Simulation summary

HISS + transition-state theory with a kT/h prefactor predicts that an ordinary In–O bond near the interface between the Al2O3 film and the cation-terminated In0.5Ga0.5As(001) surface (0.5 Å into the amorphous Al2O3 from interface 1, the upper cation-terminated (001) face of In0.5Ga0.5As against Al2O3, total charge 0, reaction: among the atoms of In-O + H2, a step that breaks As-In, As-In, Ga-O, In-O and H-H and forms In-O, In-O, Ga-H and O-H) (remark: one path at one site in one model; a more direct path may be much lower; not checked against measurements) has a common logarithm of the forward rate coefficient in s⁻¹, with zero-point correction, at 125 °C of 5.1 and a common logarithm of the forward rate coefficient in s⁻¹, with zero-point correction, at 400 °C of 8.5. HISS + transition-state theory with a kT/h prefactor gives a Si dangling bond (backed by three Si, a centre of the Pb family) near the interface of (001) silicon with a SiO2 overlayer (0.9 Å into the Si from interface 1, total charge -1, reaction: Si-H + H in a bond of the channel → bare Si + H2) (remark: one path at one site in one model; the bonds that change differ from those named; the reactants have a lower arrangement; the same calculation in HSE06 missed its lab check) a common logarithm of the forward rate coefficient in s⁻¹, with zero-point correction, at 125 °C of 7.0 and a common logarithm of the forward rate coefficient in s⁻¹, with zero-point correction, at 400 °C of 9.7. RPBE + transition-state theory with a kT/h prefactor predicts that a three-coordinate Ge site (all three neighbors Si) close to the interface in SiO2-covered unstrained Si0.75Ge0.25(001) (0.5 Å into the Si0.75Ge0.25 from interface 2, total charge 0, reaction: Ge-H → bare Ge + H in a nearby bond) (remark: one path at one site in one model; more than one step, with one saddle converged; the same calculation in HSE06 missed its lab check) has a common logarithm of the forward rate coefficient in s⁻¹, with zero-point correction, at 125 °C of -11.6 and a common logarithm of the forward rate coefficient in s⁻¹, with zero-point correction, at 400 °C of -1.4. HSE06 + transition-state theory with a kT/h prefactor predicts that unsaturated Si bond on an Si atom bonded to one Ge, one O and one Si near the interface of HfO2/SiO2 on Si0.5Ge0.5(001) with the in-plane lattice constant of Si (0.4 Å into the Si0.5Ge0.5 from interface 4, the lower (001) face of Si0.5Ge0.5 against SiO2, total charge 0, reaction: Si• + H2O → Si-OH + H) (remark: one path at one site in one model; the molecule starts bonded to another atom; the released atom ends up bonded, not free; not checked against measurements) has a common logarithm of the forward rate coefficient in s⁻¹, with zero-point correction, at 125 °C of -2.5 and a common logarithm of the forward rate coefficient in s⁻¹, with zero-point correction, at 400 °C of 4.0. RPBE + transition-state theory with a kT/h prefactor predicts that an N(Si)2 dangling-bond defect near the interfaces of Si3N4 with the polar faces of GaN (2.7 Å into the amorphous Si3N4 from interface 1, the Ga face, (0001), of GaN against Si3N4, total charge 0, reaction: N-H + H′2 → N-H′ + HH′) (remark: one path at one site in one model; only one step of a longer route, starting from an intermediate; not checked against measurements) has a common logarithm of the forward rate coefficient in s⁻¹, with zero-point correction, at 125 °C of -2.1, a common logarithm of the forward rate coefficient in s⁻¹, with zero-point correction, at 400 °C of 4.3, a log10 of the ZPE-corrected reverse rate constant in s⁻¹ at 125 °C of -2.1 and a log10 of the ZPE-corrected reverse rate constant in s⁻¹ at 400 °C of 4.3. HSE06 + transition-state theory with a kT/h prefactor predicts that a regular Al-O bond near the interface of the (100) face of orthorhombic HfO2 on amorphous Al2O3 (1.1 Å into the amorphous Al2O3 from interface 1, total charge 0, reaction: Al-O + H2 → Al-H + H-O) (remark: one path at one site in one model; an end point may not be fully relaxed; may include a change elsewhere in the stack; r2SCAN's zero-point terms may not suit the hybrids; not checked against measurements) has a common logarithm of the forward rate coefficient in s⁻¹, with zero-point correction, at 125 °C of 4.8, a common logarithm of the forward rate coefficient in s⁻¹, with zero-point correction, at 400 °C of 8.3, a log10 of the ZPE-corrected reverse rate constant in s⁻¹ at 125 °C of 7.1 and a log10 of the ZPE-corrected reverse rate constant in s⁻¹ at 400 °C of 9.7. RPBE + transition-state theory with a kT/h prefactor gives a regular Si-Si bond near the interface of SiO2 on relaxed Si0.5Ge0.5(001) (0.7 Å into the Si0.5Ge0.5 from interface 2, total charge 0, reaction: Si-Si + HF → Si-F + H-Si) (remark: one path at one site in one model; not checked against measurements) a common logarithm of the forward rate coefficient in s⁻¹, with zero-point correction, at 125 °C of -2.6, a common logarithm of the forward rate coefficient in s⁻¹, with zero-point correction, at 400 °C of 4.0, a log10 of the ZPE-corrected reverse rate constant in s⁻¹ at 125 °C of -4.7 and a log10 of the ZPE-corrected reverse rate constant in s⁻¹ at 400 °C of 2.7. HSE06 + transition-state theory with a kT/h prefactor predicts that a Si dangling bond (Si_2O≡Si•) near the interface of the HfO2/SiO2 stack with Si(001) (model 2) (0.5 Å into the Si from interface 1, the upper (001) face of Si against SiO2, total charge 0, reaction: Si• + HCl → Si-Cl + H) (remark: one path at one site in one model; not checked against measurements) has a common logarithm of the forward rate coefficient in s⁻¹, with zero-point correction, at 125 °C of 7.3, a common logarithm of the forward rate coefficient in s⁻¹, with zero-point correction, at 400 °C of 9.9, a log10 of the ZPE-corrected reverse rate constant in s⁻¹ at 125 °C of 6.5 and a log10 of the ZPE-corrected reverse rate constant in s⁻¹ at 400 °C of 9.4. r2SCAN + transition-state theory with a kT/h prefactor predicts that the dangling bond of a carbon antisite (top-layer silicon site, bonded to three carbon atoms) near the polar-face 4H-SiC–SiO2 interface of model 4 (0.9 Å into the 4H-SiC from interface 1, the Si face, (0001), of 4H-SiC against SiO2, total charge 0, reaction: C-H + NH3 → C-NH2 + H2) (remark: one path at one site in one model; the bonds that change differ from those named; not checked against measurements) has a common logarithm of the forward rate coefficient in s⁻¹, with zero-point correction, at 125 °C of -31.2, a common logarithm of the forward rate coefficient in s⁻¹, with zero-point correction, at 400 °C of -13.0, a log10 of the ZPE-corrected reverse rate constant in s⁻¹ at 125 °C of -23.3 and a log10 of the ZPE-corrected reverse rate constant in s⁻¹ at 400 °C of -8.3. HSE06 + transition-state theory with a kT/h prefactor gives an intact Si-Si bond near the interface of SiO2 atop strain-relaxed Si0.25Ge0.75(001) (0.7 Å into the Si0.25Ge0.75 from interface 2, total charge 0, reaction: Si-Si + H2O → Si-OH + H-Si) (remark: one path at one site in one model; the bonds that change differ from those named; the reactants have a lower arrangement; not checked against measurements) a common logarithm of the forward rate coefficient in s⁻¹, with zero-point correction, at 125 °C of -8.8 and a common logarithm of the forward rate coefficient in s⁻¹, with zero-point correction, at 400 °C of 0.3. HISS + transition-state theory with a kT/h prefactor gives an O vacancy near the interface of amorphous La2O3 on amorphous SiO2 (5.9 Å into the amorphous SiO2 from interface 1, total charge +1, reaction: Si-H-Si → Si-Si + H on a nearby anion) (remark: one path at one site in one model; not checked against measurements) a common logarithm of the forward rate coefficient in s⁻¹, with zero-point correction, at 125 °C of -18.8 and a common logarithm of the forward rate coefficient in s⁻¹, with zero-point correction, at 400 °C of -5.6. RPBE + transition-state theory with a kT/h prefactor gives a regular Si–O bond near the SiO2/Al0.25Ga0.75N interface on the polar faces (1.4 Å into the amorphous SiO2 from interface 2, the N face, (000-1), of Al0.25Ga0.75N against SiO2, total charge 0, reaction: Si-O + H2 → Si-H + H-O) (remark: one path at one site in one model; the bonds that change differ from those named; the reactants have a lower arrangement; not checked against measurements) a common logarithm of the forward rate coefficient in s⁻¹, with zero-point correction, at 125 °C of -27.4 and a common logarithm of the forward rate coefficient in s⁻¹, with zero-point correction, at 400 °C of -10.7. HSE06 + transition-state theory with a kT/h prefactor predicts that an O vacancy near the interface of Al2O3 on In-terminated InAs(001) (0.4 Å into the amorphous Al2O3 from interface 1, the upper cation-terminated (001) face of InAs against Al2O3, total charge +1, reaction: H in the O vacancy → the vacancy + H on a nearby anion) (remark: one path at one site in one model; an end point may not be fully relaxed; not checked against measurements) has a common logarithm of the forward rate coefficient in s⁻¹, with zero-point correction, at 125 °C of -8.2, a common logarithm of the forward rate coefficient in s⁻¹, with zero-point correction, at 400 °C of 0.7, a log10 of the ZPE-corrected reverse rate constant in s⁻¹ at 125 °C of 1.2 and a log10 of the ZPE-corrected reverse rate constant in s⁻¹ at 400 °C of 6.2. HSE06 + transition-state theory with a kT/h prefactor gives an O vacancy near the interface of orthorhombic Hf0.5Zr0.5O2(100) on amorphous SiO2 (5.9 Å into the orthorhombic Hf0.5Zr0.5O2 from interface 1, total charge +2, reaction: H in the O vacancy + H on a nearby anion → the vacancy + H2) (remark: one path at one site in one model; the reactants have a lower arrangement; not checked against measurements) a common logarithm of the forward rate coefficient in s⁻¹, with zero-point correction, at 125 °C of 1.9 and a common logarithm of the forward rate coefficient in s⁻¹, with zero-point correction, at 400 °C of 6.6. r2SCAN+rVV10 + transition-state theory with a kT/h prefactor predicts that a Ge dangling bond (backed by three Ge) near the interface of SiO2 on Ge(001) (1.1 Å into the Ge from interface 2, total charge 0, reaction: Ge• + H2O → Ge-OH + H) (remark: one path at one site in one model; the released atom ends up bonded, not free; a higher saddle may be missing; not checked against measurements) has a common logarithm of the forward rate coefficient in s⁻¹, with zero-point correction, at 125 °C of -6.9, a common logarithm of the forward rate coefficient in s⁻¹, with zero-point correction, at 400 °C of 1.4, a log10 of the ZPE-corrected reverse rate constant in s⁻¹ at 125 °C of 4.9 and a log10 of the ZPE-corrected reverse rate constant in s⁻¹ at 400 °C of 8.4. r2SCAN + transition-state theory with a kT/h prefactor predicts that an O vacancy in the near-interface region of crystalline monoclinic ZrO2(001) on amorphous SiO2 (0.2 Å into the monoclinic ZrO2 from interface 1, total charge 0, reaction: the O vacancy + H2 → 2 H on its cations) (remark: one path at one site in one model; not checked against measurements) has a common logarithm of the forward rate coefficient in s⁻¹, with zero-point correction, at 125 °C of 4.2, a common logarithm of the forward rate coefficient in s⁻¹, with zero-point correction, at 400 °C of 8.0, a log10 of the ZPE-corrected reverse rate constant in s⁻¹ at 125 °C of -6.6 and a log10 of the ZPE-corrected reverse rate constant in s⁻¹ at 400 °C of 1.6. HISS + transition-state theory with a kT/h prefactor gives a near-interfacial V_O center in the SiO2 (amorphous)/β-Ga2O3(-201) stack (1.7 Å into the β-Ga2O3 from interface 1, total charge +1, reaction: H in the O vacancy → the vacancy + H on a nearby anion) (remark: one path at one site in one model; an end point may not be fully relaxed; not checked against measurements) a common logarithm of the forward rate coefficient in s⁻¹, with zero-point correction, at 125 °C of -8.7, a common logarithm of the forward rate coefficient in s⁻¹, with zero-point correction, at 400 °C of 0.4, a log10 of the ZPE-corrected reverse rate constant in s⁻¹ at 125 °C of -6.0 and a log10 of the ZPE-corrected reverse rate constant in s⁻¹ at 400 °C of 1.9. r2SCAN + transition-state theory with a kT/h prefactor gives a regular O atom near the interface of GeO2 on Ge(001) (0.6 Å into the amorphous GeO2 from interface 1, total charge +1, reaction: H in a bond of the channel → H on the interface's O) (remark: one path at one site in one model; an end point may not be fully relaxed; more than one step, with one saddle converged; the reactants have a lower arrangement; not checked against measurements) a common logarithm of the forward rate coefficient in s⁻¹, with zero-point correction, at 125 °C of 4.7 and a common logarithm of the forward rate coefficient in s⁻¹, with zero-point correction, at 400 °C of 8.3. RPBE + transition-state theory with a kT/h prefactor predicts that an O vacancy near the interface of amorphous SiO2 on one-layer MoS2 (4.5 Å into the amorphous SiO2 from interface 1, total charge 0, reaction: Si-Si + H2O → Si-OH + H-Si) (remark: one path at one site in one model; may include a change elsewhere in the stack; the reactants have a lower arrangement; not checked against measurements) has a common logarithm of the forward rate coefficient in s⁻¹, with zero-point correction, at 125 °C of -14.6 and a common logarithm of the forward rate coefficient in s⁻¹, with zero-point correction, at 400 °C of -3.2. HISS + transition-state theory with a kT/h prefactor predicts that V_O near the Al2O3/GaN(0001) interface (1.1 Å into the amorphous Al2O3 from interface 2, the N face, (000-1), of GaN against Al2O3, total charge +2, reaction: among the atoms of H in the O vacancy + H on a nearby anion, a step that breaks N-H, Al-H, Al-O, Al-H and Al-O and forms N-Al, Al-H, Al-H and O-H) (remark: one path at one site in one model; a more direct path may be much lower; not checked against measurements) has a common logarithm of the forward rate coefficient in s⁻¹, with zero-point correction, at 125 °C of -4.6, a common logarithm of the forward rate coefficient in s⁻¹, with zero-point correction, at 400 °C of 2.8, a log10 of the ZPE-corrected reverse rate constant in s⁻¹ at 125 °C of -6.1 and a log10 of the ZPE-corrected reverse rate constant in s⁻¹ at 400 °C of 1.9. RPBE + transition-state theory with a kT/h prefactor predicts that a near-interface Ga dangling bond backed by three N, HfO2 on GaN(0001) (0.7 Å into the GaN from interface 1, the Ga face, (0001), of GaN against HfO2, total charge 0, reaction: Ga-H + HF → Ga-F + H2) (remark: one path at one site in one model; not checked against measurements) has a common logarithm of the forward rate coefficient in s⁻¹, with zero-point correction, at 125 °C of 4.4, a common logarithm of the forward rate coefficient in s⁻¹, with zero-point correction, at 400 °C of 8.1, a log10 of the ZPE-corrected reverse rate constant in s⁻¹ at 125 °C of -1.5 and a log10 of the ZPE-corrected reverse rate constant in s⁻¹ at 400 °C of 4.6. HISS + transition-state theory with a kT/h prefactor gives a regular bond between Si and O near the interface of monoclinic HfO2(001) on non-crystalline SiO2 (0.6 Å into the amorphous SiO2 from interface 1, total charge 0, reaction: Si-O + NH3 → Si-NH2 + H-O) (remark: one path at one site in one model; the bonds that change differ from those named; not checked against measurements) a common logarithm of the forward rate coefficient in s⁻¹, with zero-point correction, at 125 °C of -8.8, a common logarithm of the forward rate coefficient in s⁻¹, with zero-point correction, at 400 °C of 0.3, a log10 of the ZPE-corrected reverse rate constant in s⁻¹ at 125 °C of -4.2 and a log10 of the ZPE-corrected reverse rate constant in s⁻¹ at 400 °C of 3.0. HISS + transition-state theory with a kT/h prefactor gives a near-interface oxygen vacancy in the a-Al2O3/SnO(001) stack (2.7 Å into the amorphous Al2O3 from interface 1, total charge 0, reaction: the O vacancy + H2 → 2 H on its cations) (remark: one path at one site in one model; not checked against measurements) a common logarithm of the forward rate coefficient in s⁻¹, with zero-point correction, at 125 °C of 6.3 and a common logarithm of the forward rate coefficient in s⁻¹, with zero-point correction, at 400 °C of 9.2. r2SCAN + transition-state theory with a kT/h prefactor gives the •Ga≡N3 defect near the interface of SiO2 on polar-face GaN (0.7 Å into the GaN from interface 1, the Ga face, (0001), of GaN against SiO2, total charge 0, reaction: among the atoms of Ga-H + H2O, a step that breaks Ga-H and O-H and forms Ga-O, Ga-H and H-H) (remark: one path at one site in one model; a more direct path may be much lower; not checked against measurements) a common logarithm of the forward rate coefficient in s⁻¹, with zero-point correction, at 125 °C of 1.5 and a common logarithm of the forward rate coefficient in s⁻¹, with zero-point correction, at 400 °C of 6.4.